First-principles data

RuAl in Pm-3m, step along [001] on the (110) surface, unreconstructed, one layer high, from the vicinal (430) surface with terraces 14.7 Å wide, lowest-energy edge termination in PBEsol at midway chemical potentials, whose least coordinated atom is Al with 8 neighbours, with 0.5 more Al atoms per period than the crystal and its terraces would have, mean over the Al atoms with 10 neighbours within 3.09 Å / DFT (PBEsol) / z − z_bulk (z along the outward normal of the vicinal surface): -0.04 angstrom / mean bond-length relaxation (d − d_bulk)/d_bulk: -0.5 %
tetragonal (P42/nmc) ZrO2 with Y on 6.25% of the cation sites and compensating vacancies on 1.56% of the O sites, clamped to the polar phase's (111) plane at -1% biaxial strain, in its own lowest orientation, one quasi-random Zr30Y2O63 cell / DFT (PBEsol) (remark: not checked against measurements) / ε_∞ (mean): 5.50
a-InGaZnO4 (low density, 5.24 g/cc), O atom (bonded to 2 In and 2 Zn; 3.38 Å from the defect) at an O vacancy (charge 0; the missing O was bonded to 2 In and 1 Zn; nearest metals In at 1.8 Å, Zn at 2.1 Å, In at 2.5 Å, Ga at 3.1 Å and Ga at 3.6 Å) / HSE06 on r²SCAN geometries (remark: such values missed their lab check; a learned potential made the glass; the sign means little, as η is near 1) / C_Q(¹⁷O): -2.18 MHz
amorphous In-Ga-Zn-O (In:Ga:Zn = 1:1:2), O atom (bonded to 1 In, 1 Ga and 1 Zn; 3.01 Å from the defect) at an O vacancy (charge 0; the missing O was bonded to 1 In, 1 Ga and 2 Zn; nearest metals Zn at 1.6 Å, Zn at 1.7 Å, In at 2.1 Å, Ga at 2.9 Å and Ga at 3.7 Å) / r2SCAN meta-GGA (remark: not checked against measurements; a learned potential made the glass; includes a lasting rearrangement of the glass; with the core hole its sign may differ) / initial-state O 1s core-level binding energy shift relative to the O average in the defect-free film: -0.49 eV / defect-induced initial-state shift in the O 1s binding energy of the same atom: 0.23 eV
HCl adsorbed at the bare (001) facet of anatase-phase TiO2, coverage 0.78 per nm², reacted: split into Cl (on Ti) and H (on O), 1 Cl-H bond opened / r²SCAN+rVV10 (remark: not checked against measurements; the real surface's reconstruction is left out; other products may be lower) / energy change on reactive adsorption of the gas-phase molecule (negative if exothermic): -2.29 eV
w-Al0.75Sc0.25N:B with B at 4.17% of cation sites, fully relaxed, single Al34Sc12B2N48 SQS / r2SCAN meta-GGA / piezoelectrically stiffened longitudinal sound velocity along the c axis: 9.30 km/s
Ta-doped monoclinic ZrO2 (P21/c) with 12.5% of cation sites doped and charge-compensating cation vacancies on 3.12% of cation sites, fully relaxed, single Zr27Ta4O64 SQS / DFT-LDA (remark: not checked against measurements) / total energy relative to the ferroelectric orthorhombic phase (Pca21): -39.3 meV per formula unit
gas-phase dissociative electron attachment e⁻ + nPrCHO → CH3CH2CH2CO⁻ + H, parent molecule: butanal / ωB97M-V//ωB97X-D3(BJ) (remark: not checked against measurements) / thermodynamic energy threshold E_thr at 0 K: 3.33 eV
polar orthorhombic (Pca21) Hf0.5Zr0.5O2 with Ga on 6.25% of the cation sites and compensating vacancies on 1.56% of the O sites, (001) film at -1% biaxial strain, one quasi-random Hf15Zr15Ga2O63 cell, single domain, axis 1 the long one and 3 along the polarization as counted from fluorite / r2SCAN meta-GGA (remark: not checked against measurements) / stiffness tensor element c11: 361 GPa / stiffness tensor element c22: 399 GPa / stiffness tensor element c33: 411 GPa / stiffness tensor element c23: 141 GPa / stiffness tensor element c13: 108 GPa / stiffness tensor element c12: 154 GPa
SiF3 adsorbed on Si-terminated CoSi2(111) / rev-vdW-DF2 / net Bader charge of the adsorbate: -0.15 e / ΔΦ upon adsorption (1 adsorbate per 1.12 nm²): 0.63 eV / wavenumber of the stiffest harmonic adsorbate mode: 847 cm^-1
surface reaction CH3C(C)CHC(CH3)CH2O(ads) + O(ads) → CH3C(C)CHC(CH3)CHO(ads) + OH(ads) on Ru(10-11) / rev-vdW-DF2 (remark: this method missed its lab check) / transition-state energy relative to the separately adsorbed reactants: 1.49 eV
gas-phase reaction GaEt3(thf) → GaEt3 + THF, thf: tetrahydrofuran / a collision-limit estimate on CCSD(T)//PBE0-D3(BJ) (remark: not checked against measurements) / common logarithm of an upper bound on the high-pressure-limit rate constant in s⁻¹ at 200 °C: 11.5 / common logarithm of an upper bound on the high-pressure-limit rate constant in s⁻¹ at 300 °C: 12.7
cubic aluminium (Al) in Fm-3m, Hf solute–vacancy exchange jump into a neighboring Al site, jump vector (0, 0.5, 0.5) in fractional coordinates, jump length 2.83 Å / r²SCAN + a wind-force scattering model (remark: this method missed its lab check) / electromigration wind-force coefficient K, Z*_wind × ρ, with j parallel to the jump vector (negative = force in the direction of electron flow): -642 uOhm cm
cubic strontium titanium oxide, Ta on the Ti site / DD-RSH-CAM / nearest-neighbour distance d_NN of Ta (neighbour: O), charge +1: 1.96 angstrom / magnitude of the Ta displacement from its lattice site for defect charge +1: 0.00 angstrom
amorphous In-Ga-Zn-O (In:Ga:Zn = 2:2:1), Zn atom (bonded to 3 O; to 4 O without the defect; 3.48 Å from the defect) at interstitial H (charge -1; as a hydroxyl; nearest metals In at 2.5 Å, Zn at 2.5 Å, In at 2.9 Å, Zn at 3.0 Å and In at 3.2 Å) / r2SCAN meta-GGA (remark: such values missed their lab check; a learned potential made the glass; metals trap two of the electrons, and in HSE06 such forms are almost never as stable as charge +1; includes a lasting rearrangement of the glass) / QCC C_Q for Zn-67: 23.8 MHz / electric field gradient asymmetry parameter: 0.38
Mn at the Mo(110)/Si-terminated 3C-SiC(111) coincidence interface, solute coverage 1 atom per 0.84 nm², 6:5 coincidence cell, 19.5° rotation, SiC strained 2.3% and 0.2% / RPBE (remark: the same calculation in r2SCAN missed its lab check; an idealized interface, with no sites tried inside the SiC) / Rice-Wang change in work of separation per solute atom, solute on the Mo fracture surface (negative if embrittling): -0.26 eV
adlayer of Me-amd on Sc/Si-terminated ScSi(010) (axes c < a < b), 1.16 nm² cell, Me-amd: N,N'-dimethylacetamidinate / rev-vdW-DF2 (remark: a forced packing, past saturation) / eΦ at an adsorbate coverage of 4.3 per nm²: 2.42 eV / q_Bader per adsorbate (average, 4.3 nm⁻²): -0.72 e
the reaction AlH3(N(CH3)3)* → AlH3* + N(CH3)3* on Rh(111) / rev-vdW-DF2 (remark: this method puts whole depositions too far uphill) / reaction energy at infinite separation of the adsorbed species: 0.35 eV
wurtzite aluminium nitride in P63mc, Na at an interstitial site, net charge +1 per defect, number density 1 x 10^20/cm^3, scattering by free charge carriers excluded / PBEsol (partly with r²SCAN force constants) + T-matrix and Boltzmann transport (remark: the same calculation in r2SCAN missed its lab check on dopants that give free carriers; the defect's scattering is probably a little low) / defect contribution to the mean phonon scattering rate at 2 THz: 0.30 ns⁻¹ / defect contribution to the mean phonon scattering rate at 3 THz: 1.6 ns⁻¹ / defect contribution to the mean phonon scattering rate at 4 THz: 5.3 ns⁻¹ / defect contribution to the mean phonon scattering rate at 6 THz: 52 ns⁻¹ / defect contribution to the mean phonon scattering rate at 8 THz: 120 ns⁻¹ / defect contribution to the mean phonon scattering rate at 12 THz: 160 ns⁻¹
unsupported (110) nanosheet comprising 16 cationic layers of m-ZrO2 (P21/c), adsorbate-free / r²SCAN+rVV10 (remark: not checked against measurements) / cation layer 7 effective coordination number (layers numbered from the surface, mean of top and bottom): 6.7 / cation layer 8 effective coordination number (layers numbered from the surface, mean of top and bottom): 6.7
polar orthorhombic Hf0.5Zr0.5O2 whose cation sites are 12.5% La and 6.25% Ge, with 3.12% of the O sites vacant to compensate, fully relaxed, single Hf13Zr13La4Ge2O62 SQS / DFT (PBEsol) (remark: not checked against measurements) / ε_∞ (mean): 5.16
tetragonal (P42/nmc) Hf0.5Zr0.5O2 with Yb on 18.8% of the cation sites and compensating vacancies on 4.69% of the O sites, stress-free, one quasi-random Hf13Zr13Yb6O61 cell / DFT (PBEsol) (remark: not checked against measurements; the tetragonal cell is distorted, and is tetragonal only on average; nearer to cubic than to tetragonal) / ε_∞ (mean): 5.14
dissociation of adsorbed CH3CHO into adsorbed CH3CO and H on the Al/Co-terminated CoAl(110) surface / harmonic transition-state theory on r²SCAN+rVV10//rev-vdW-DF2 (remark: the same calculation in rev-vdW-DF2 missed its lab check on barriers; the slab's lower magnetic state isn't used) / log₁₀(k_−1/s⁻¹), reverse step, per site with θ = 1 for each reacting adsorbate, T = 300 °C: 6.5 / log10 of the probability of reaction per surface impingement from the gas at 300 °C: 0.0
organosilicate glass (SiCOH) with two methyl groups to three Si (modelled as Si27C18O45H54), reaction Si-CH3 + HBr → Si-Br + CH4 of one molecule with one Si-CH3 bond, at one 1.83 Å bond picked for a low transition state, with the attacked Si bonded to 3 O and 1 C, and the leaving C to 3 H and 1 Si at angles of 110°, 110° and 113° to the bond / rev-vdW-DF2 on r²SCAN+rVV10 geometries (remark: not checked against measurements; the glass is a bond-switching model) / energy of the pre-reaction complex relative to the gas-phase molecule and the bare glass: -0.30 eV
C2H4 adsorbate on a clean InP(110) substrate, coverage 0.68 × 10¹⁴ cm⁻², molecular state / r²SCAN+rVV10 (remark: this method missed its lab check) / adsorption energy E_ads (negative = exothermic): -0.60 eV
α-cristobalite SiO2(101) with single silanols (one OH per surface Si) at 4.9 per nm², reaction O-AlEt2* → O-AlHEt* + CH2=CH2 (β-hydride elimination; following O-H* + AlEt3 → O-AlEt2* + C2H6; the grafted Al is bonded to one O and one OH of the surface), surface supercell of 1.63 nm² / r²SCAN+rVV10 / R(Al-H) in the transition-state geometry, new bond: 1.68 angstrom / d(C–H) at the TS (bond cleaved): 1.71 angstrom / d(Al–C) at the TS (bond cleaved): 2.08 angstrom / lower bound on ν‡ (imaginary mode, absolute value): 645 cm^-1
gas-phase reaction SiI3N(C(CH3)(NCH(CH3)2))(CH(CH3)2) → CH3CH(CH3)NC(CH3)NC(CH3)CH3 + SiHI3 / optB88-vdW//PBE0-D3(BJ) (remark: not checked against measurements) / Δ_rH(298 K): 152.8 kJ/mol
F⁻ attack on a SiF3-OSi(OH)3 cluster representing SiO2 with Si–O bond rupture in aqueous medium, plus 3 explicit H2O, etchant conc. 1 M, proceeding associatively / r²SCAN-D4/SMD//B3LYP-D4 (remark: this method missed its lab check; no saddle was found, so a constrained structure stands in for it; in ωB97M-V/SMD it lies below a neighboring minimum, so is no barrier from that side) / ΔG‡(TS1) vs. separated reactants (Si–F formation, 25 °C): -1.7 kJ/mol
Ge–Ge bond rupture on H₂O attack in aqueous medium (germanium represented by the cluster GeH2(OH)–GeH3), direct pathway with no adduct intermediate, in pure water, 3 extra water molecules treated explicitly / ωB97M-V/C-PCM//B3LYP-D4 (remark: this method missed its lab check; the change with temperature is unreliable; ωB97M-V's barriers for Ge and SiGe are far above those from measured etch rates) / per-bond log10 TST rate (rate in s⁻¹) in water alone at T = 80 °C: -10.8 / per-bond log10 TST rate (rate in s⁻¹) in water alone at T = 160 °C: -7.8
alpha-Al2O3 in R-3c, Pt on Al's site, charge +1, no free-carrier scattering, averaged over directions / PBEsol (partly with r²SCAN force constants) + T-matrix and Boltzmann transport (remark: the same calculation in r2SCAN missed its lab check on dopants that give free carriers; the defect's scattering is probably a little low) / lattice thermal conductivity at room temperature for a defect concentration of 1 × 10¹⁷ cm⁻³: 36.4 W/(m K) / phonon heat conductivity for 1 × 10¹⁸ defects per cubic centimetre at room temperature: 36.1 W/(m K) / κ_ph (T = 300 K, n_def = 1 × 10¹⁹ cm⁻³): 33.8 W/(m K) / lattice heat conductivity for 1 × 10²⁰ defects per cubic centimetre at room temperature: 24.1 W/(m K) / lattice thermal conductivity at room temperature for a defect concentration of 1 × 10²¹ cm⁻³: 10.4 W/(m K)
CCN* dissociation into CN* and C* on the Co/Si-terminated CoSi(100) surface / harmonic transition-state theory on r²SCAN+rVV10//rev-vdW-DF2 (remark: the same calculation in rev-vdW-DF2 missed its lab check on barriers; the surface itself rearranges; the slab's lower magnetic state isn't used) / log₁₀(k_−1/s⁻¹), reverse step, per site with θ = 1 for each reacting adsorbate, T = 300 °C: 3.3
reaction Ni(CH3CH(CH3)NC(CH3)NC(CH3)CH3)(iPr-amd)* → Ni(iPr-amd)* + CH3CH(CH3)NC(CH3)NC(CH3)CH3* on Al/Ni-terminated NiAl(110), iPr-amd: N,N'-diisopropylacetamidinate / harmonic transition-state theory on RPBE//rev-vdW-DF2 / lg(k_fwd/s⁻¹) at 200 °C: 8.0 / lg(k_fwd/s⁻¹) at 300 °C: 9.1 / lg(k_fwd/s⁻¹) at 400 °C: 10.0 / log₁₀(k_−1/s⁻¹), reverse step, per site with θ = 1 for each reacting adsorbate, T = 300 °C: -1.8